Computed values

rhombohedral In₃AsTe₃ (R3m); r2SCAN+rVV10; theoretical density 5.68 g cm⁻³; signed distance to the hull of all other phases (positive above) 6 meV atom⁻¹; atomisation energy per atom 3.04 eV atom⁻¹
tetragonal BaO₂ (I4/mmm), gap: HSE06, wavelength: 589, thickness: 500; r2SCAN+rVV10 with independent particles and HSE06's gap, where absorption reaches 1 per μm (remark: 1.53 eV above the gap); photon energy at α = 1 × 10⁴ cm⁻¹ 5.35 eV
tetragonal Ta₂SrNa₂O₇ (I4/mmm); r2SCAN, of the electrons alone, at long wavelengths; refractive index 1.964; birefringence δ 0.116
hexagonal ScAs (P6₃/mmc); PBEsol; 300 K nanowire resistivity for a square cross section 8 nm on a side 52.1 μΩ-cm
NaBF4 (Pnma); r2SCAN, of the electrons alone, at long wavelengths; refractive index 1.335; birefringence δ 0.007 [measured: NaBF4 (ferruccite): refractive index = 1.3012 (at 589 nm, orthorhombic)]
monoclinic AgCs₂GeCl₅ (C2/m); r2SCAN; theoretical density 3.61 g cm⁻³; signed distance to the hull of all other phases (positive above) 22 meV atom⁻¹; atomisation energy per atom 3.11 eV atom⁻¹
monoclinic Rh₂KCsO₄ (P2/m), temperature: 300; Boltzmann equation in PET-MAD (on a structure that the potential relaxed and DFT didn't); average phonon thermal conductivity at 300 K from Boltzmann transport with an ML potential 13.10 W/m·K; κ_L along the highest-κ_L direction (BTE, MLIP, 300 K) 20.30 W/m·K; LTC in the most thermally resistive direction at 300 K from the phonon Boltzmann equation with MLIP force constants 5.60 W/m·K; max-to-min anisotropy ratio of the phonon thermal conductivity at 300 K from BTE calculations with a machine-learned force field 3.63; mean phonon thermal conductivity κ_ph at 300 K for isotopically pure material (Boltzmann transport, machine-learned force field) 13.10 W/m·K; MLIP-BTE average phonon linewidth normalized by frequency at 300 K 1.0 %
Tl3BiAu2Te4 (C2/m); r2SCAN+rVV10; volume per atom 30.7 A^3/atom
rhombohedral Au₃K₂RbSb₂ (R3̄m); r2SCAN+rVV10; average electron effective mass 0.23 m_0
monoclinic TiHfH₃ (C2/m); r2SCAN; highest Γ-point phonon frequency without LO–TO splitting 1410 cm-1; frequency of the lowest-lying optical mode 134 cm-1; vibrational frequency of hydrogen moving in phase with its own copies 1222 cm-1
trigonal Sn₂CaN₂ (P3̄m1); r2SCAN; high-frequency dielectric constant 8.77; lowest optical phonon frequency at Γ 65 cm-1; highest zone-centre phonon wavenumber with the longitudinal-optical (LO) correction 566 cm-1; average frequency ω_avg of the polar lattice vibrations 307 cm-1
TlNbO3 (C2/c); r2SCAN; mean effective mass m* of the heavier charge carrier 1.43 m_0
rhombohedral AgSbP₂Se₆ (R3̄); G₀W₀@r2SCAN (with r2SCAN's spin-orbit coupling added); calculated spin-orbit-corrected G0W0 minimum direct gap 2.01 eV; calculated G₀W₀+SOC gap difference E_g(direct) − E_g(fundamental) 0.03 eV
hexagonal NbZr₂P₃ (P6₃/mmc); PBEsol; total magnetic moment per atom 0.00 Bohr magnetons per atom
rhombohedral SnSbTe₂ (R3̄m); r2SCAN; volume per atom 31.4 A^3/atom
rhombohedral TaRbB₆O₁₂ (R3); HSE06; calculated direct band gap 6.50 eV
shandite SnInCo₃S₂; r2SCAN; total magnetic moment per atom 0.00 Bohr magnetons per atom
orthorhombic Fe₂BaS₄ (Imm2); r2SCAN+rVV10; theoretical density 3.51 g cm⁻³; atomisation energy per atom 4.57 eV atom⁻¹
hexagonal AgMg₂Sr₂P₃ (P6₃/mmc); r2SCAN; average electron effective mass 0.42 m_0
trigonal Sn₅Li₁₃ (P3̄m1); r2SCAN; E_form -0.44 eV atom⁻¹
rhombohedral Ga₂Se₃ (R3m); r2SCAN; theoretical density 5.16 g cm⁻³; signed distance to the hull of all other phases (positive above) 83 meV atom⁻¹; atomisation energy per atom 3.27 eV atom⁻¹ [measured: Ga2Se3 (phase not stated): cohesive energy = 3.37 eV per atom (heats of formation)]
Li3(OH)2I (Pmmn); r2SCAN+rVV10; E_form -1.59 eV atom⁻¹
tetragonal AuAgRb₂H₆ (I4/mmm); r2SCAN; total magnetic moment per atom 0.00 Bohr magnetons per atom
trigonal AlZnLuC₂ (P3m1); r2SCAN+rVV10; theoretical density 7.92 g cm⁻³; atomisation energy per atom 5.39 eV atom⁻¹